Relaxed structures from a DFT study of the reaction SnH4(g) → SnH3* + H* (dissociative adsorption) at the two atoms of the upper terrace's last dimer (bare Si and bare Si) on clean Si(001)-2×1 with rebonded SB steps

They can include metastable forms and reference structures, such as a clean host or a free molecule. Learned potentials proposed many of the starting structures, and made any amorphous part.

A slab (H68Si204Sn), relaxed in r2SCAN+rVV10 with the first 128 atoms held:
273
Lattice="15.3748 0 0 0 30.7495 0 0 0 25" pbc="T T F"
H 1.922 0.789 6
H 5.766 0.789 6
H 9.609 0.789 6
H 13.453 0.789 6
H 1.922 3.055 6
H 5.766 3.055 6
H 9.609 3.055 6
H 13.453 3.055 6
H 1.922 4.633 6
H 5.766 4.633 6
H 9.609 4.633 6
H 13.453 4.633 6
H 1.922 6.899 6
H 5.766 6.899 6
H 9.609 6.899 6
H 13.453 6.899 6
H 1.922 8.476 6
H 5.766 8.476 6
H 9.609 8.476 6
H 13.453 8.476 6
H 1.922 10.742 6
H 5.766 10.742 6
H 9.609 10.742 6
H 13.453 10.742 6
H 1.922 12.32 6
H 5.766 12.32 6
H 9.609 12.32 6
H 13.453 12.32 6
H 1.922 14.586 6
H 5.766 14.586 6
H 9.609 14.586 6
H 13.453 14.586 6
H 1.922 16.164 6
H 5.766 16.164 6
H 9.609 16.164 6
H 13.453 16.164 6
H 1.922 18.43 6
H 5.766 18.43 6
H 9.609 18.43 6
H 13.453 18.43 6
H 1.922 20.007 6
H 5.766 20.007 6
H 9.609 20.007 6
H 13.453 20.007 6
H 1.922 22.273 6
H 5.766 22.273 6
H 9.609 22.273 6
H 13.453 22.273 6
H 1.922 23.851 6
H 5.766 23.851 6
H 9.609 23.851 6
H 13.453 23.851 6
H 1.922 26.117 6
H 5.766 26.117 6
H 9.609 26.117 6
H 13.453 26.117 6
H 1.922 27.695 6
H 5.766 27.695 6
H 9.609 27.695 6
H 13.453 27.695 6
H 1.922 29.961 6
H 5.766 29.961 6
H 9.609 29.961 6
H 13.453 29.961 6
Si 1.922 1.922 6.968
Si 5.766 1.922 6.968
Si 9.609 1.922 6.968
Si 13.453 1.922 6.968
Si 1.922 5.766 6.968
Si 5.766 5.766 6.968
Si 9.609 5.766 6.968
Si 13.453 5.766 6.968
Si 1.922 9.609 6.968
Si 5.766 9.609 6.968
Si 9.609 9.609 6.968
Si 13.453 9.609 6.968
Si 1.922 13.453 6.968
Si 5.766 13.453 6.968
Si 9.609 13.453 6.968
Si 13.453 13.453 6.968
Si 1.922 17.297 6.968
Si 5.766 17.297 6.968
Si 9.609 17.297 6.968
Si 13.453 17.297 6.968
Si 1.922 21.14 6.968
Si 5.766 21.14 6.968
Si 9.609 21.14 6.968
Si 13.453 21.14 6.968
Si 1.922 24.984 6.968
Si 5.766 24.984 6.968
Si 9.609 24.984 6.968
Si 13.453 24.984 6.968
Si 1.922 28.828 6.968
Si 5.766 28.828 6.968
Si 9.609 28.828 6.968
Si 13.453 28.828 6.968
Si 0 1.922 8.327
Si 3.844 1.922 8.327
Si 7.687 1.922 8.327
Si 11.531 1.922 8.327
Si 0 5.766 8.327
Si 3.844 5.766 8.327
Si 7.687 5.766 8.327
Si 11.531 5.766 8.327
Si 0 9.609 8.327
Si 3.844 9.609 8.327
Si 7.687 9.609 8.327
Si 11.531 9.609 8.327
Si 0 13.453 8.327
Si 3.844 13.453 8.327
Si 7.687 13.453 8.327
Si 11.531 13.453 8.327
Si 0 17.297 8.327
Si 3.844 17.297 8.327
Si 7.687 17.297 8.327
Si 11.531 17.297 8.327
Si 0 21.14 8.327
Si 3.844 21.14 8.327
Si 7.687 21.14 8.327
Si 11.531 21.14 8.327
Si 0 24.984 8.327
Si 3.844 24.984 8.327
Si 7.687 24.984 8.327
Si 11.531 24.984 8.327
Si 0 28.828 8.327
Si 3.844 28.828 8.327
Si 7.687 28.828 8.327
Si 11.531 28.828 8.327
Si -0.001 3.834 9.616
Si 7.687 3.834 9.616
Si 3.842 3.854 9.615
Si 11.53 3.854 9.614
Si 3.876 11.516 9.615
Si 7.672 11.524 9.608
Si 11.554 11.516 9.635
Si 15.367 11.53 9.62
Si 0.013 26.907 9.618
Si 3.892 26.923 9.619
Si 7.701 26.907 9.618
Si 11.579 26.923 9.618
Si 3.859 15.376 9.674
Si 7.67 15.375 9.675
Si 11.557 15.38 9.666
Si 15.347 15.376 9.667
Si 3.87 19.22 9.714
Si 7.658 19.218 9.71
Si 11.561 19.218 9.718
Si 15.335 19.216 9.713
Si 3.852 23.06 9.675
Si 7.651 23.063 9.671
Si 11.537 23.06 9.674
Si 15.339 23.063 9.671
Si 3.838 7.708 9.779
Si 7.691 7.705 9.796
Si 11.537 7.706 9.778
Si 15.371 7.707 9.8
Si 3.84 30.737 9.793
Si 7.686 30.724 9.783
Si 11.528 30.737 9.792
Si 15.373 30.724 9.783
Si 1.921 3.845 10.939
Si 5.764 3.842 10.938
Si 9.609 3.839 10.938
Si 13.452 3.844 10.939
Si 1.941 11.49 10.879
Si 9.589 11.47 10.889
Si 1.955 26.946 10.886
Si 9.643 26.942 10.887
Si 5.786 11.569 10.966
Si 13.475 11.57 10.988
Si 1.911 15.359 10.961
Si 9.621 15.365 10.961
Si 1.912 19.221 11.008
Si 9.604 19.213 11.015
Si 1.904 23.08 10.963
Si 9.589 23.075 10.965
Si 5.804 26.868 10.971
Si 13.491 26.866 10.971
Si 5.761 15.406 11.076
Si 13.449 15.417 11.075
Si 5.748 23.028 11.081
Si 13.435 23.024 11.078
Si 1.924 7.738 11.23
Si 5.756 7.74 11.218
Si 9.626 7.722 11.222
Si 13.443 7.757 11.239
Si 5.766 19.225 11.178
Si 13.45 19.208 11.198
Si 1.911 30.703 11.228
Si 5.768 30.688 11.226
Si 9.6 30.7 11.227
Si 13.456 30.687 11.226
Si 1.92 13.387 12.196
Si 9.637 13.383 12.164
Si 1.927 25.05 12.203
Si 9.614 25.045 12.204
Si 1.895 17.27 12.309
Si 9.627 17.269 12.324
Si 1.901 21.171 12.313
Si 9.59 21.165 12.315
Si 5.742 13.452 12.359
Si 13.404 13.466 12.351
Si 5.737 24.986 12.359
Si 13.423 24.982 12.356
Si 1.813 2.01 12.457
Si 5.866 2.002 12.454
Si 9.501 2.007 12.457
Si 13.555 2.002 12.454
Si 2.03 5.679 12.458
Si 5.656 5.682 12.454
Si 9.723 5.671 12.458
Si 13.343 5.685 12.457
Si 2.011 9.8 12.532
Si 5.655 9.799 12.535
Si 9.748 9.768 12.533
Si 5.764 17.26 12.543
Si 2 28.645 12.537
Si 9.691 28.643 12.537
Si 13.349 9.818 12.583
Si 13.441 17.243 12.581
Si 5.777 21.183 12.561
Si 13.462 21.18 12.557
Si 5.662 28.628 12.552
Si 13.348 28.626 12.553
Si 3.841 2.901 13.192
Si 11.53 2.898 13.193
Si 7.687 4.787 13.184
Si 15.373 4.789 13.187
Si 7.721 10.623 13.282
Si 7.683 27.734 13.341
Si 15.368 27.732 13.345
Si -0.001 10.705 13.351
Si 7.746 13.078 13.537
Si 3.802 12.929 13.604
Si 11.448 13.096 13.603
Si 0.026 13.164 13.558
Si 0.037 25.278 13.571
Si 7.727 25.283 13.573
Si 3.803 25.508 13.614
Si 11.49 25.488 13.614
Si 0.099 17.094 13.835
Si 3.736 17.13 13.789
Si 7.794 17.188 13.791
Si 0.104 21.341 13.836
Si 3.743 21.316 13.796
Si 11.43 21.275 13.794
Si 7.794 21.365 13.84
Si 7.682 2.56 13.9
Si 15.369 2.561 13.901
Si 3.845 5.13 13.908
Si 11.534 5.125 13.911
Si 11.421 17.008 13.853
Si 3.822 10.441 13.989
Si 11.515 10.565 13.967
Si 3.813 27.998 13.985
Si 11.502 27.987 13.986
Si 2.867 14.944 14.389
Si 2.873 23.498 14.407
Si 10.571 23.468 14.408
Si 8.649 15.034 14.642
Si 2.917 19.223 14.553
Si 10.69 19.154 14.596
Si 8.457 19.255 14.736
Si 0.693 19.217 14.784
Si 0.65 15.017 15.021
Si 0.65 23.419 15.028
Si 8.346 23.429 15.032
Si 10.962 14.968 15.121
H 5.374 15.738 16.043
H 8.072 15.047 16.29
Sn 6.447 14.929 17.087
H 6.174 13.257 17.212
H 6.707 15.716 18.574
